{"formula": "SrS2(112) covered by CaSe(100), lattice match 2", "xc": "r2SCAN+rVV10 with HSE06 band edges", "valence offset (film less substrate) [eV]": -0.606, "conduction offset (film less substrate) [eV]": -0.135}
{"formula": "MoSi2(001)/hexagonal GaN(10-10)", "xc": "r2SCAN+rVV10", "shortest distance across [Å]": 1.80, "interface dipole [eV]": 0.417}
{"formula": "AlWO4", "sg": "C2/m", "case": "partner: Ni(111), face: (0 1 0)", "xc": "a learned potential, on a structure that it relaxed and DFT didn't", "work of adhesion to Ni(111) by a learned potential, on a structure that it relaxed and DFT didn't [J/m²]": 1.14}
{"formula": "Im-3m V(110) on P63mc AlN(11-20), fit 2", "xc": "r2SCAN+rVV10 with HSE06 band edges", "remark": "this method failed a lab check: a barrier's change between two metals on one substrate", "electron barrier [eV]": 2.18, "hole barrier [eV]": 3.47}